First-principles data

PBEsol predicts that Cu2MnHfS4 in I-42m (+2% biaxial strain in the (010) plane, other dimensions held) has a mean electron mass of 1.01 m_e.
PBEsol predicts that R-niobium(V) oxide in C2/m (+2.4% uniaxial strain parallel to [001]) has a mean electron mass of 0.72 m_e. In the lab, Nb2O5 (α) shows an electron mass of 4 m_e (oxygen-deficient, n-type, Seebeck effect).
PBEsol gives In₂CdSiO₆ in R3 (+3% uniaxial strain parallel to [0001]) a mean electron mass of 0.19 m_e.
mBJ gives wolframite indium tantalate a mean electron mass of 1.21 m_e.
vdW-DF2 predicts that ordered Mg₀.₈Zn₀.₂Te in R3m has a mean electron mass of 0.14 m_e.
r2SCAN+D3(BJ) predicts that ordered SnS₁.₅Se₀.₅ in C2/m (+2% biaxial (001) strain at constant perpendicular cell length) has a mean electron mass of 0.42 m_e.
PBEsol predicts that Hf₄Y₃LaO₁₄ in R3̄m ((0001) biaxial strain, ε = -0.5%) has a mean electron mass of 0.65 m_e.
rVV10 gives C12H28NiP2Se4 in P21/c (at 3 GPa) (remark: doubtful) a mean electron mass of 2.15 m_e.